compound & symmetry & system & theory & remark & result & observed \\
\hline
cubic ordered Al$_{0.25}$Ga$_{0.75}$N & P$\bar{4}$3m, #215 & - & PBEsol & - & Vickers hardness H$_V$ from an empirical formula 16.44 GPa; v$_L$ (polycrystal) 7.865 km/s; shear sound speed (polycrystalline) 4.472 km/s; θ$_D$ from elastic constants 662.7 K & - \\
HfZr4O10 & I4/m & V substituting for Hf, 1 in 4 & r2SCAN & doubtful: it includes the strain energy of another functional's geometry & substitution energy E$_{sub}$ 5.01 eV & - \\
cubic KTO & Pm$\bar{3}$m, #221 & neutral tantalum monovacancy (V$_{\mathrm{Ta}}$), supercell size: 40 atoms & PBEsol & - & net magnetic moment of the simulation cell (spin only) 4.984 μ_B; largest local spin magnetic moment μ$_{spin}$ 0.507 μ_B & - \\
triclinic Al$_3$AsGa$_3$Sb$_5$ & P1, #1 & neutral aluminum monovacancy (V$_{\mathrm{Al}}$) (site 3 of 3), supercell size: 24 atoms & PBEsol & - & theoretical HOMO-LUMO gap 0.000 eV & - \\
In3AlO6 & R3 & neutral In vacancy (site 2 of 3), 40-atom cell & PBEsol & - & net magnetic moment of the simulation cell (spin only) 3 μ_B; largest local spin magnetic moment μ$_{spin}$ 0.415 μ_B & - \\
monoclinic Pt$_2$S$_2$Se$_4$Sn & C2, #5 & - & r2SCAN+D3(BJ) & doubtful & electron effective mass 0.68 m0 & - \\
PdSn & - & film, in (010) orientation,, ca. 8 Å thick & LDA & - & workfunction 4.64 eV & - \\
wurtzite InSb & P63mc & (10-10) surface, 12.0 Å film & PBEsol & - & electron affinity (EA) 3.99 eV & InSb (zincblende, F-43m): electron affinity = 4.6 eV (300 K) \\
orthorhombic ordered CdSe$_{0.5}$Te$_{0.5}$ & Pmn2$_1$, #31 & (100) slab, 6.7-Å-thick slab & PET-OMat-S (machine-learned potential) & - & surface formation energy 0.20 J m⁻² & - \\
reidite (zirconium orthosilicate) & I4$_1$/a, #88 & (001) slab, 13.3-Å-thick slab & PBE+rVV10L & - & theoretical min. direct gap 4.087 eV & - \\
orthorhombic Al$_3$Cu$_2$Ir$_2$Pt & Cmm2, #35 & - & PBE & - & cell length a 5.540 Å; cell parameter along the b axis 7.267 Å; unit-cell parameter c 5.527 Å & - \\
NbSi2 & P3212 & - & PBE & - & electronic DOS in a window of about ±0.4 eV centered on the Fermi energy 0.327 states/eV per atom & - \\
orthorhombic AlIn$_2$PSb$_2$ & Imm2, #44 & (010) slab, 11.0-Å-thick slab & PBE & doubtful: it includes the strain energy of another functional's geometry & surface formation energy 0.46 J m⁻² & - \\
α-tin(II) sulfide & - & (010) slab, 6.0-Å-thick slab & LDA & doubtful & ionization potential 5.04 eV & SnS (Pnma): ionisation energy = 4.71 eV (single crystal, 300 K, XPS) \\
hexagonal CsHgSb & P6$_3$/mmc, #194 & substitutional tellurium impurity at the antimony site (Te$_{\mathrm{Sb}}$), 1 out of 8 & revTPSS & doubtful & net magnetic moment of the simulation cell (spin only) 0.436 μ_B; largest local spin magnetic moment μ$_{spin}$ 0.056 μ_B & - \\
SnGe2Si3N8 & C2 & Ga substituting for Si (site 1 of 2), 1 in 6 & PBEsol & - & cell length a 9.574 Å; cell parameter along the b axis 6.827 Å; unit-cell parameter c 6.755 Å; doped-site bond distance d$_{avg}$, averaged over the 4 nearest neighbours 1.908 Å; per-atom volume change ΔV/V$_0$ 2.134 % & - \\
hexagonal CrMo$_3$N$_4$ & P$\bar{6}$m2, #187 & neutral chromium on the molybdenum site (Cr$_{\mathrm{Mo}}$) (site 2 of 2), supercell size: 32 atoms & PBE & doubtful & mean radial displacement of the defect's first coordination shell (positive outward) -0.042 Å; largest displacement magnitude among host-lattice atoms 0.055 Å & - \\
Sc2AlInN4 & Pmm2 & - & PBE & doubtful: it includes the strain energy of another functional's geometry & formation energy referenced to the Pmmn phases of ScInN$_2$ and ScAlN$_2$ 68.12 meV/atom & - \\
WTa2 & Fmmm & - & PET-OMAD-S (machine-learned potential) & - & atomic volume 16.9 Å³ per atom & - \\
monoclinic S$_6$Sn$_2$Ti & C2/m, #12 & two-dimensional structure, 1 monolayer & PBEsol & - & ionization potential 6.36 eV & - \\
tetragonal ordered Hf$_{0.5}$Zr$_{0.5}$O$_2$ & P$\bar{4}$m2, #115 & neutral hafnium monovacancy (V$_{\mathrm{Hf}}$), supercell size: 24 atoms & PBE & - & mean radial displacement of the defect's first coordination shell (positive outward) 0.113 Å; largest displacement magnitude among host-lattice atoms 0.203 Å & - \\
orthorhombic CoFe & Imma, #74 & (010) slab, 4.0-Å-thick slab & PBE & - & electronic DOS in a window of about ±0.2 eV centered on the Fermi energy 0.842 states/eV per atom; degree of spin polarisation around E$_F$ -65.78 %; largest local spin magnetic moment μ$_{spin}$ 2.716 μ_B & - \\
In4GaSbAs4 & Imm2 & - & PBEsol & - & crystal density 5.583 g/cm3; mean nearest-neighbor separation 2.583 Å; cell length a 4.322 Å; cell parameter along the b axis 21.48 Å; unit-cell parameter c 6.091 Å; average distance d$_{avg}$ from Sb to the 4 nearest atoms 2.723 Å & - \\
monoclinic CGeSi$_8$Sn$_6$ & Cm, #8 & - & PBE & - & crystal density 4.353 g/cm3; mean nearest-neighbor separation 2.362 Å; cell length a 14.27 Å; cell parameter along the b axis 8.248 Å; unit-cell parameter c 7.980 Å; lattice parameter β (conventional cell) 123.9 deg & - \\
D03 TaW$_3$ & - & - & PBEsol & - & electronic DOS in a window of about ±0.2 eV centered on the Fermi energy 0.381 states/eV per atom; average band velocity magnitude at E$_F$ 7.951 10⁵ m/s & - \\
tetragonal Cl$_4$H$_2$Mg$_3$ & I4/mmm, #139 & (100) slab, 3.6-Å-thick slab & PBEsol & - & ionization potential 7.37 eV & - \\
SrGe2 & - & (11-20) film, about 8 Å thick, with Ca for the outermost Sr & PBE & - & workfunction 3.99 eV & - \\
TiSnSe4 & P2/m & - & PBE+D3(BJ) & - & atomic volume 23.3 Å³ per atom & - \\
hexagonal ordered Hg$_{0.5}$Mg$_{0.5}$Se & P6$_3$mc, #186 & substitutional tellurium impurity at the selenium site (Te$_{\mathrm{Se}}$) (next to 1 Hg and 3 Mg), 1 out of 16 & PBEsol & - & substitution energy E$_{sub}$ 0.68 eV & - \\
AgO4I & I-42m & (100) surface, 13.0 Å film & r2SCAN & - & theoretical min. direct gap 0.412 eV & - \\
monoclinic C$_5$GeSi$_6$ & Cm, #8 & - & PBE & - & cell length a 17.00 Å; cell parameter along the b axis 3.168 Å; unit-cell parameter c 5.668 Å & - \\
monoclinic Cd$_2$MgSSe$_2$ & P2$_1$, #4 & - & PBEsol & - & directional harmonic mean hole mass ⟨1/m$_h$*⟩⁻¹ 0.359 m0; formation energy referenced to the Cmc21 phases of Cd$_3$Se$_2$S and Mg$_3$Se$_2$S 5.228 meV/atom & - \\